DFT results

formula, case, method, remark, final N_vac(Sb), final N_vac(Te)
Sb₂Te₃, "Te knock-on, tetradymite structure, bonded to 6 Sb, 140-atom cell at 0 K, at r2SCAN+rVV10's lattice, kicked along [0.61 -1 0.39 -0.08], 37° from pointing at a bonded neighbour, on a line that passes 1.6 Å from the Te atom 4.0 Å ahead, one trajectory after a recoil of 20.6 eV", r2SCAN molecular dynamics, an atom ends near the limit at which its site counts as vacant, 2, 0.00